{"formula": "Ta4 Ti3", "sg": "No. 191", "xc": "HSE06", "formation energy [eV per atom]": 0.16}
{"formula": "FeCN2", "sg": "P63/mmc", "xc": "vdW-DF-cx", "remark": "not the ground state", "density of states within about 0.2 eV of the Fermi level [states/eV per atom]": 0.557, "spin polarisation near the Fermi level [%]": -70.60, "largest spin moment on one atom [μB]": 3.470}